[TM] Pd5Te (Cmmm): electronic DOS in a window of about ±0.2 eV centered on the Fermi energy = 0.719 states/eV per atom
[DFT (LDA)] Ni2PdCo (P4/mmm): electronic DOS in a window of about ±0.2 eV centered on the Fermi energy = 1.136 states/eV per atom, mean Fermi speed = 3.007 10⁵ m/s, spin polarization around the Fermi energy = -63.10 %, highest spin magnetic moment among all atomic sites = 1.749 Bohr magnetons
[DFT (LDA)] Y3RuIn3Ge2 (P-62m), (10-10) surface, 6.3 Å film: electronic DOS in a window of about ±0.2 eV centered on the Fermi energy = 0.629 states/eV per atom
[r2SCAN+SOC] Nb2TaHf3C6(0 1 0) surface (C2/m), film 9.6 angstroms in thickness: electronic DOS in a window of about ±0.2 eV centered on the Fermi energy = 0.337 states/eV per atom